DFT results

According to r2SCAN+rVV10, trigonal Y₃RuSb₄ (space group P-3m1) has a density of 6.69 g/cm³, an energy above competing phases of 85 meV/atom, a cohesive energy of 4.89 eV/atom and a states at Fermi level of 0.26 per eV per atom.
At the r2SCAN+rVV10 level, orthorhombic Sc₃InSe₆ (space group C222) shows a density of 4.93 g/cm³ and a cohesive energy of 4.77 eV/atom.
According to r2SCAN+rVV10, CuGaGeP3 (space group P-1) has a density of 4.42 g/cm³, an energy above competing phases of 40 meV/atom, a cohesive energy of 3.88 eV/atom and a states at Fermi level of 0.14 per eV per atom.
At the r²SCAN level, RbGdRuH6 (space group F-43m) shows a density of 5.49 g/cm³, an energy above competing phases of 73 meV/atom and a cohesive energy of 3.18 eV/atom.
According to r²SCAN, marcasite LiO2 (space group Pnnm) has a density of 2.40 g/cm³, an energy above competing phases of 42 meV/atom and a cohesive energy of 3.39 eV/atom.
According to r2SCAN+rVV10, triclinic SbAsSe₄ (space group P1) has a density of 5.21 g/cm³, an energy above competing phases of 17 meV/atom and a cohesive energy of 2.94 eV/atom.
According to r²SCAN, rhombohedral Ti₈C₅ (space group R-3m) has a density of 4.58 g/cm³, an energy above competing phases of 21 meV/atom, a cohesive energy of 6.66 eV/atom and a states at Fermi level of 0.34 per eV per atom.
According to r²SCAN, monoclinic ZnSi₂O₅ (space group P2₁) has a density of 3.15 g/cm³, an energy above competing phases of 15 meV/atom and a cohesive energy of 5.80 eV/atom.